DFT results

| formula | system | theory | remark | Al 2p core-level shift in the initial-state approximation, with respect to the same atom in the absence of the defect [eV] | final-state (screening) contribution to the Al 2p binding energy shift relative to the same atom in the defect-free structure [eV] |
|---|---|---|---|---|---|
| bilayer of a-Al2O3 on top of a-InGaZnO4 | Al atom (bonded to 3 O at 1.75 to 1.77 Å and 1 N at 1.88 Å; bonded to the added N; 1.8 Å into the amorphous Al2O3 from the interface) at an O vacancy with 2 N in place of 2 O beside it (charge +3; spin moment 1 μB; 0.5 Å into the amorphous Al2O3 from the interface) in a stack | PBEsol ΔSCF on HSE06 geometries | atoms' shifts narrowly missed their lab check; one small model of the interface; includes a wider rearrangement of the stack; an unsure alignment; atoms move off their sites; the frozen core made Al's shifts 12% off in test molecules | 0.74 | -0.23 |